Calculated properties

We ran transition-state theory on ωB97M-V//r²SCAN+rVV10 on the reaction N-H* + W(NtBu)2(NMe2)2 → N-W(NtBu)2(NMe2)* + HNMe2 (first ligand exchange) on β-Si3N4(0001) with 6.0 NH2 and 6.0 NH per nm² (1.50 nm² cell) (remark: r2SCAN+rVV10 missed its lab check on barriers) and found that its log10 of the rate constant of crossing the barrier in s⁻¹ (from the adsorbed state, 100 °C) is 0.5, its log10 of the rate constant of crossing the barrier in s⁻¹ (from the adsorbed state, 200 °C) is 3.0, its log10 of the rate constant of crossing the barrier in s⁻¹ (from the adsorbed state, 300 °C) is 4.7 and its log10 of the rate constant of crossing the barrier in s⁻¹ (from the adsorbed state, 400 °C) is 5.8. We ran rev-vdW-DF2 on the fragmentation of SiH$_{2}$OCH(CH$_{2}$N(CH$_{3}$)$_{2}$)(CH$_{3}$) adsorbed on Ni(111) into the surface species SiH$_{2}$ and 1-(dimethylamino)propan-2-olate (dmap: 1-dimethylamino-2-propoxide) (remark: this method missed its lab check) and found that its activation barrier from the adsorbed reactant is 0.86 eV. When the CHClBr⁻ + F dissociation channel of electron attachment to an isolated CHFClBr molecule is calculated with ωB97M-V//ωB97X-D3(BJ) (remark: not checked against measurements), the thermochemical threshold energy at 0 K is 3.11 eV. When an O atom (bonded to 1 In, 1 Ga and 1 Zn at 1.78 to 2.12 Å) in a-In–Ga–Zn–O with cation ratio In:Ga:Zn = 1:3:2 (sample 2, generated by quenching, no defect introduced) is calculated with HSE06 on r²SCAN geometries (remark: such values missed their lab check; a learned potential made the glass), the quadrupole coupling C_Q of ¹⁷O is 4.88 MHz.